compound  symmetry  case  theory  result
MgOs2O6  P42/mnm, No. 136  -  DFT (r2SCAN)  electric field gradient Vzz at Mg 0.40 ×10²¹ V/m²; electric field gradient asymmetry η at the magnesium nucleus 0.42; unsigned quadrupole coupling constant (QCC) of Mg 1.95 MHz; highest pure quadrupole resonance frequency of magnesium 0.565 MHz
Rb2KSbS4  I-42m, No. 121  antimony-121 Mössbauer spectra  r2SCAN+rVV10  Sb IS vs. InSb 2.78 mm/s; Sb Mössbauer quadrupole coupling constant e²qQ 0.17 mm/s; electric field gradient Vzz at Sb -0.39 ×10²¹ V/m²; electric field gradient asymmetry η at the antimony nucleus 0.00
V6Mo5Co  Immm, No. 71  -  DFT (r2SCAN)  dNN(V–Mo) 2.58 Å; dNN(V–Co) 2.62 Å
hexagonal BaZrSe3  -  -  r2SCAN+rVV10  formation energy -1.89 eV atom⁻¹
monoclinic YO(OH)  -  -  DFT (r2SCAN)  K/G 1.92; vl 6.55 km s⁻¹; shear sound velocity 3.63 km s⁻¹; average sound velocity 4.04 km s⁻¹; TD 541 K; amorphous limit of the lattice thermal conductivity 1.5 W/m·K
K2HgSnS4  C2, No. 5  -  r2SCAN+rVV10 shifted to the HSE06 gap  refractive index n along [010] at λ = 589 nm 2.21; refractive index at 589 nm in a direction 18° from the a axis 2.30; principal index of refraction at λ = 589 nm with vibration direction 23° from c 2.48
Ca2Pd2Zn15  R-3m  -  DFT (r2SCAN)  reflectivity for light of wavelength 450 nm 64 %; reflectivity for light of wavelength 550 nm 66 %; reflectivity for light of wavelength 633 nm 73 %; reflectivity for light of wavelength 650 nm 74 %
Sc4FeSe  Pnma, No. 62  -  DFT (r2SCAN)  Sc 3d partial density of states at the Fermi level per eV per Sc atom 0.73; Fe 3d partial density of states at the Fermi level per eV per Fe atom 0.36; Se 4p partial density of states at the Fermi level per eV per Se atom 0.033
C14H12O8Zn2  I41/a  -  hybrid DFT (HSE06)  calculated Eg^dir 6.12 eV; calculated energy gap including spin-orbit interaction 6.06 eV
BaSrCu2Se2F2  P4mm, No. 99  -  DFT (r2SCAN)  per-atom electron population of the occupied Ba(5p) states 5.9; occupied Ba 5p band center relative to the valence band maximum -13.12 eV; per-atom electron population of the occupied Cu(3d) states 9.8; occupied Cu 3d band center relative to the valence band maximum -1.96 eV; per-atom electron population of the occupied Se(4p) states 5.1; occupied Se 4p band center relative to the valence band maximum -3.46 eV
Tl4TeSe4  C2/m, No. 12  -  hybrid DFT (HSE06)  calculated Eg^dir 0.71 eV; calculated energy gap including spin-orbit interaction 0.06 eV; calculated SOC-corrected minimum direct gap 0.57 eV
Ga4BiSb2Te  I-42m  -  r2SCAN+rVV10  centre of gravity of the occupied Te 5s states with respect to the Fermi energy -12.96 eV; per-atom electron population of the occupied Te(5p) states 4.1; centre of gravity of the occupied Te 5p states with respect to the Fermi energy -4.56 eV
LiAgPbBr4  Imma, No. 74  -  r2SCAN+rVV10  occupied Br 4p band center relative to the valence band maximum -2.08 eV
BaAu2Bi2  P21/m  -  r2SCAN+rVV10  D(EF) 0.32 per eV per atom
Sc12Ni5Sn  Immm  -  DFT (r2SCAN)  worst-axis ρ0λ 37.0 ×10⁻¹⁶ Ω m²; spin polarization of the current 0.0 %
LiTlMnBr4  I-4  -  r2SCAN+U+rVV10 shifted to the HSE06 gap  threshold energy for direct absorption of 1 per micrometer 4.48 eV; calculated absorption threshold measured from the band-gap energy 0.18 eV; threshold energy for direct absorption of 10 per micrometer 4.83 eV; absorption coefficient at 589 nm from direct transitions 0.00 per μm; η_max of an ideal 0.5 μm thick solar cell (direct transitions only) 0.0 %